Computed values

When the recoil ejection of S from the surface of initially bare Cu(111), then modified (added S: 1.5 per nm²) (kick along the outward normal to the S atom, which has 3 S-Cu bonds to the surface and is outermost, 0.66 nm² cell at 0 K) is calculated with r²SCAN, the mean sulfur-copper bond length to the surface before the kick is 2.21 angstrom, the Bader charge on the kicked S atom before the kick is -0.60 e and the average net atomic charge (Bader) per Cu atom bonded to it before the recoil is applied is 0.12 e.